Computed values

Calculations on N2H4(ad) → NH2NH(ad) + H(ad) on Cp/Ru(0001) (Cp precoverage 1.3 × 10¹⁴ cm⁻²) (slab area 1.59 × 10⁻¹⁴ cm² per cell) with harmonic transition-state theory on RPBE//rev-vdW-DF2 (remark: any barrier to entering the layer is left out) yield a log10 of the probability of reaction per impinging gas molecule at 300 °C, provided the layer does not block it of -6.4.
Calculations on the reaction Rh(cod)(Cp)* → Rh(cyclo[CCHCHCHCH])(cod)* + H* on Rh(111) precovered with 3.8 NH per nm² (1.57 nm² cell, cod: 1,5-cyclooctadiene) with harmonic transition-state theory on rev-vdW-DF2 (remark: this method missed its lab check on clean surfaces' barriers; any barrier to entering the layer is left out; may be too fast, as any rise to the separated fragments isn't counted) yield a log10 of the probability of reaction per impinging gas molecule at 300 °C, provided the layer does not block it of 0.0.